Ga substituting for one Cu atom in the first layer of the Cu(111) surface was studied in rev-vdW-DF2 (remark: this method missed its lab check on pure metals), where its substitution energy E_sub with GaH3 gas minus 3/2 H2 as the Ga reservoir and solid Cu as the Cu reservoir equals -2.27 eV and its energy of the impurity at this site relative to the same kind of site 4.1 Å deep (negative means more stable here) equals -0.42 eV.

Within r2SCAN+rVV10//rev-vdW-DF2, H abstraction from adsorbed AlH2(N(CH3)2), giving AlH(N(CH3)2)* + H*, on Al/Ir-terminated IrAl(110) (remark: this method puts whole depositions too far uphill; a bond is so stretched that an adsorbate may be little more than its pieces) is found to have a reaction energy for separately adsorbed reactants and products of -0.18 eV.

fluorine incorporated in place of oxygen in a low-density amorphous InGaZnO4 network (mass density 5.53 g/cm³) (Fermi level at the conduction band edge, reference states ½F2 and ½O2, oxygen site with original nearest neighbors Ga (1.85 Å) and Zn (1.87, 1.97 Å)) was studied in r2SCAN (remark: a learned potential made the glass; not checked against measurements; one site in one model), where its formation energy at charge +1 equals -1.61 eV.

Within LAK on r2SCAN geometries, an H atom (neighbours Zn at 1.70 Å (which has 3 O), Zn at 1.87 Å (4 O); nearest O at 2.67 and 2.73 Å) at an O vacancy holding two H (charge 0; as two H on metals; the missing O was bonded to 1 In and 3 Zn; nearest metals Zn at 1.9 Å, Zn at 2.1 Å, In at 2.1 Å, Zn at 2.8 Å and Zn at 3.3 Å) in amorphous InGaZnO_x (In/Ga/Zn molar ratio 3/1/1) (remark: such values missed their lab check, which had only other elements; a learned potential made the glass) is found to have an electric quadrupole coupling constant C_Q of the ²H nucleus of 0.061 MHz and an EFG asymmetry parameter η of 0.17.

Within PBE0-D3(BJ), the gas-phase reaction Si(GeH3)(OMe)3 → Si(OMe)3 + GeH3 is found to have a length of the Si-Ge bond to the dissociating ligand before dissociation of 2.366 Å, a total Wiberg-Mayer bond order to the dissociating ligand of 0.87, a relaxed stretching force constant of the bond being broken of 166 N/m, a total Bader charge of the departing ligand in the reactant complex of -0.17 e and an electronic dissociation energy to frozen fragments of 326 kJ mol⁻¹.

gaseous NiCpF (name: (cyclopentadienyl)fluoronickel) was studied in ωB97X-D3(BJ), where its Ni Hirshfeld charge equals 0.37 e, its Hirshfeld fragment charge of Cp equals -0.02 e, its F Hirshfeld charge equals -0.35 e, its integrated spin density on the Ni atom (Hirshfeld partitioning) equals 1.52, its Hirshfeld spin on Cp equals 0.35 and its integrated spin density on the F atom (Hirshfeld partitioning) equals 0.13.

the first transition state in the aqueous cleavage of the Si-O bond of Si-OH at a corner of the cage Si4O6, whose other corners bear H (a cluster model of SiO2) by HF2⁻ (3 further explicit waters, etchant at 1 mol/L, associative path; at this point: Si-F forms and H transfer) was studied in B3LYP-D4/C-PCM, where its length of the Si–O bond to the leaving group equals 1.606 Å, its imaginary frequency (absolute value) equals 182 1/cm, its Si-F distance (forming bond) equals 2.209 Å and its entering group–reaction centre–leaving group angle equals 83 °.

Within r2SCAN, an In atom (bonded to 6 O; 3.96 Å from the defect) at an O vacancy (charge +2; the missing O was bonded to 1 In, 1 Ga and 1 Zn; nearest metals In at 2.2 Å, Zn at 2.3 Å, Ga at 2.8 Å, Zn at 3.1 Å and Zn at 3.4 Å) in amorphous InGaZnO_x (In/Ga/Zn molar ratio 1/1/4) (remark: not checked against measurements; a learned potential made the glass; without the cell's charged background, about 0.2 eV higher per unit of positive charge; with the core hole its sign may differ) is found to have an In 1s binding energy shift in the initial-state approximation, relative to the In mean in the pristine film of -0.17 eV and an initial-state In 1s core-level shift (CLS) from the same atom's binding energy in the pristine structure of 0.01 eV.

Within HSE06, a single I atom adsorbed on a suspended h-BN monolayer (remark: not checked against measurements) is found to have a formation energy for q = 0 with μ_I = E(bulk I) of 1.04 eV.

Within r2SCAN+rVV10, a free-standing (110) film of 16 cation layers cut from monoclinic (P21/c) Hf0.5Zr0.5O2 (Hf and Zr in alternate planes, bare) (remark: not checked against measurements) is found to have an interlayer separation Δz between cation planes 1 and 2 (plane 1 on the higher-vacuum-level side) of 1.263 Å, an interlayer separation Δz between cation planes 2 and 3 (plane 1 on the higher-vacuum-level side) of 2.262 Å, an interlayer separation Δz between cation planes 3 and 4 (plane 1 on the higher-vacuum-level side) of 1.448 Å, an interlayer separation Δz between cation planes 4 and 5 (plane 1 on the higher-vacuum-level side) of 2.143 Å, an interlayer separation Δz between cation planes 5 and 6 (plane 1 on the higher-vacuum-level side) of 1.498 Å and an interlayer separation Δz between cation planes 6 and 7 (plane 1 on the higher-vacuum-level side) of 2.118 Å.

gaseous TiCl4(NH3)⁺ (doublet, cation of: amminetetrachlorotitanium) was studied in ωB97X-D3(BJ), where its Ti Hirshfeld charge equals 0.46 e, its min. signed Hirshfeld charge on one Cl atom equals -0.01 e, its max. Hirshfeld charge on one Cl atom equals 0.11 e, its Hirshfeld ligand charge q(NH₃) equals 0.39 e, its integrated spin density on the Ti atom (Hirshfeld partitioning) equals 0.01 and its lowest Hirshfeld spin population (N_α − N_β) on one Cl atom equals 0.00.

Te-site Br at the (111) ISF in ZnTe (No. 216) (in the q = +1 charge state) was studied in r2SCAN, where its bromine Bader net charge at the nearest site to the fault plane equals -0.62 e, its d_NN(Br), site closest to fault plane equals 2.804 Å, its Bader charge of Br far from the fault equals -0.61 e and its shortest bond length of Br in the bulk-like region away from the fault equals 2.8 Å.

Chevrel-phase TlMo6S8 (crystal structure from r2SCAN) was studied in r2SCAN + SOC + Boltzmann transport with a constant mean free path (remark: not checked against measurements), where its relative resistivity change in a transverse magnetic field (orbital effect, averaged over three axes, B times mean free path of 100 T nm) equals 2.0 %, its relative resistivity change in a transverse magnetic field (orbital effect, averaged over three axes, B times mean free path of 1000 T nm) equals 50 %, its orbital Δρ_∥/ρ_0 averaged over three axes at Bℓ = 100 T·nm equals 1.1 % and its orbital Δρ_∥/ρ_0 averaged over three axes at Bℓ = 1000 T·nm equals 30 %.

Within rev-vdW-DF2//r2SCAN+rVV10, MoO2Cl2 adsorbed on a full inhibitor layer of thiophene (bound by thiophene → C4H4S*; 2.6 per nm²) on Mo(110) (clean surface) (in-plane cell area 1.54 nm²) (remark: not checked against measurements) is found to have an adsorption energy for molecular (undissociated) adsorption, negative if favourable of -1.89 eV.

Within PBE0-D3(BJ)/SMD//B3LYP-D4, the aqueous cleavage of the In-O bond of In(OH)2(H2O)-OGa(OH)2(H2O) (a cluster model of an oxide of In, Ga, Zn or Sn, such as IGZO or ITO) by HCl (3 extra explicit H2O, [preassociated etchant] = 1 M, via initial coordination of the entering group to the metal) (remark: this method missed its lab check; includes the metal's uptake of water; the metal may hold too few waters; forms with a further bridge, which can be much lower, were left out) is found to have a free energy of the pre-reaction complex with respect to the isolated reactants at 25 °C of -83.5 kJ mol⁻¹, a ΔG‡(TS1) vs. separated reactants (In–Cl formation, 25 °C) of -49.0 kJ mol⁻¹, a G(intermediate) − G(separated reactants) at 25 °C (bond intact, new non-aqua ligand on the metal) of -101.6 kJ mol⁻¹, a free energy of the second transition state (In–O bond breaking) relative to the isolated reactants at 25 °C of -71.3 kJ mol⁻¹ and a Gibbs free energy of the product complex relative to the separated reactants at 25 °C of -80.6 kJ mol⁻¹.

Within rev-vdW-DF2, lone aluminum atom on a free-standing one-layer 1H-TaS2 membrane with one missing S atom in the top face (adsorption minimum, atom coming from beneath the sheet) is found to have a net Bader charge of Al of 1.08 e, a Hirshfeld spin population of Al, N↑ − N↓ of 0.00 μB, a total magnetization of 0 μB, a minimum Al–S distance of 2.51 Å and a minimum Al–Ta distance of 3.20 Å.

the gas-phase reaction Te(iPr)Cl → TeCl + iPr was studied in r2SCAN-D4//PBE0-D3(BJ) (remark: spin-orbit coupling is treated only roughly), where its bond-breaking enthalpy at 298 K equals 184.0 kJ mol⁻¹.

the gas-phase dissociative ionization e⁻ + SnH3(iPr) → SnH3 + iPr⁺ + 2 e⁻ was studied in r2SCAN-D4//ωB97X-D3(BJ) (remark: not checked against measurements), where its thermochemical threshold E_th(0 K) equals 9.69 eV.

Within ωB97X-D3(BJ), gaseous Fe(C6H6)⁺ (quartet, cation of: (benzene)iron) (remark: a structure keeps a stray imaginary mode) is found to have a ZPE of 2.773 eV.

Within DD-r2SCAN, interstitial C in monoclinic HfO2 (P21/c) (in its lowest form at each charge) (remark: not checked against measurements) is found to have a (2+/+) charge transition level above the VBM of 3.90 eV, a ∂(ε(+2/+1) − E_VBM)/∂P of -7 meV/GPa and a pressure coefficient of E_C − ε(+2/+1) of 15 meV/GPa.

A surface Al atom (bonded to 6 Ru and 3 Al, and to O of the adsorbate; 0.1 Å above the adsorbate-free surface's top heavy atom) beside intact adsorbed HCHO on clean RuAl(110) slab (at a coverage of 1.00/nm²) was studied in r2SCAN ΔSCF on r2SCAN+rVV10 geometries (remark: its lab check passed, but had no case like this), where its E_B(Al 2p3/2) − E_B(substrate Al 2p3/2) equals 0.65 eV, its Al 2p3/2 core-level shift excluding final-state screening, relative to the same line of the substrate equals 0.67 eV and its final-state contribution to the Al 2p3/2 core-level shift relative to the substrate peak equals -0.02 eV.

Within HSE06, a threefold-coordinated Ga atom with one dangling bond and three N neighbours, near the interface between Si3N4 and the polar faces of Al0.25Ga0.75N (0.6 Å into the Al0.25Ga0.75N from interface 1, the metal face, (0001), of Al0.25Ga0.75N against Si3N4, total charge 0, reaction: Ga• + H2O → Ga-OH + H) (remark: one path at one site in one model; the bonds that change differ from those named; a higher saddle may be missing; not checked against measurements) is found to have an E_TS relative to neutral DB + H2O(g) of 0.87 eV.

Substitutional P on the Ge site at the (111) extrinsic stacking fault in Ge (No. 227) (+1 charge state, referenced to the corresponding site in the bulk) was studied in PBEsol on rescaled r2SCAN geometries (VASP) (remark: not checked against measurements), where its site energy ΔE in a cubic (ABC) stacking environment, 1.2 Å from the central plane of the planar defect equals -0.019 eV and its site energy at 2.0 Å from the fault center (hexagonal stacking) equals -0.023 eV.

the aqueous conversion of [Ti(C2H4NO2)2(OH)2] (distorted octahedral, singlet, ligand bound by 2 amine N and 2 carboxyl O) to [TiO(C2H4NO2)2] (square pyramidal, singlet, ligand bound by 2 amine N and 2 carboxyl O) (balanced by liquid water; ligand, in any protonation state: glycinate) was studied in LC-ωPBE-D3(BJ)/SMD//B3LYP-D4 with no outer waters (remark: not checked against measurements), where its ΔG° at 25 °C equals 16.6 kJ mol⁻¹.